triclinic C4H14MnN8O6 (space group #2), (010) facet, O (out of HO) termination above H (out of HO) and H, from the bulk band edges by HSE06 -> IP 6.79 eV
monoclinic Sr2YRuO6 (strontium yttrium ruthenate) (space group #14), (010) facet, O termination above O and Sr, from the bulk band edges by HSE06 -> IP 6.56 eV
orthorhombic CaB2O4 (calcium metaborate) (space group #60), (001) facet, O termination above B, from the bulk band edges by HSE06 -> IP 7.34 eV
monoclinic InGaBr4 (space group #13), (010) facet, 2 Br termination above In, from the bulk band edges by HSE06 -> IP 7.05 eV